- 4H-silicon carbide (P63mc), antisite Si on the C sublattice neighboring N incorporated on the C sublattice, 4H polytype, charge state -1, point group Cs: DFT (r2SCAN) (remark: the structure may be metastable in r2SCAN; may depend on the cell's size and k-points) average distance between the defect N atom and 2 neighboring Si atoms 1.781 Å, total spin moment m_spin 0 μB